According to r²SCAN, intermetallic LaAuSn [P6$_3$mc, hexagonal] has a bulk modulus of 74 GPa.